First-principles data

atomic H adsorbed on Ni-terminated δ-Ni2Si(100) (axes b < a < c) precovered with 5.7 SiCl per nm² (supercell area of 1.05 nm²) was studied in rev-vdW-DF2, where its minimum bond length from adsorbed-species hydrogen to surface nickel equals 1.63 Å.